- Sr<sub>3</sub>Zn<sub>4</sub>Ga<sub>2</sub> in No. 12: r2SCAN meta-GGA resistivity times mean free path along worst axis 34.0 ×10⁻¹⁶ Ω m², spin polarisation of current 3 %